DFT results

Compound  Symmetry  Functional  Remark  Result
Ta6CrAl  Pm-3  r2SCAN  metallic, and in good metals electrons carry most of the heat  Pugh's ductility index (B/G) 2.02; P-wave velocity VP 4.68 km s⁻¹; shear wave velocity 2.56 km s⁻¹; mean acoustic wave velocity 2.85 km s⁻¹; T_Debye 329 K; κL,min 0.82 W/m-K
VWN  P4/nmm  r2SCAN  -  product of resistivity and electron mean free path along the least favourable axis 26.2 ×10⁻¹⁶ Ω m²
Cu₂HgSiTe₂Se₂  Fmm2  r2SCAN+rVV10 shifted to the HSE06 gap  -  long-wavelength refractive index 3.29; optical permittivity ε_opt 10.9; refractive index at a wavelength of 589 nm 3.55; birefringence in the long-wavelength limit 0.320; birefringence Δn at 589 nm 0.328; direct optical absorption onset E_onset at 1 μm⁻¹ 0.90 eV
zirconium tin sulfide Zr₄SnS₈  R3̄m  r2SCAN  -  number of 4d electrons per zirconium atom in filled states 2.7; number of 5s electrons per tin atom in filled states 1.9; mean energy of the filled tin 5s states measured from the Fermi level -6.52 eV; number of 5p electrons per tin atom in filled states 1.4; number of 3p electrons per sulfur atom in filled states 4.6; mean energy of the filled sulfur 3p states measured from the Fermi level -4.05 eV
CuInHfS4  Imma  r2SCAN  -  r²SCAN energy gap without spin-orbit interaction 0.54 eV
Zr3Bi  P21/m  r2SCAN  -  wavelength of the dip in reflectivity 400 nm; reflectivity at the dip wavelength 47 %
Pd-Ag-Au compound Pd₄Ag₃Au₂  C2/m  r2SCAN  -  unscreened Drude plasma frequency ħω_p 5.21 eV; lowest unscreened intraband plasma energy over electric-field directions 4.88 eV; −Re(ε)/Im(ε) at a wavelength of 633 nm 0.39; absorptance averaged over the solar spectrum in the opaque limit 36 %; visible light transmittance of a 10 nm film 28 %; width of the hyperbolic region 0.00 eV
Ni2Ga  P-3m1  r2SCAN  -  CIELAB lightness L* 79; CIELAB red-green coordinate a* 1; color parameter b* 10; C* (CIELAB color) 10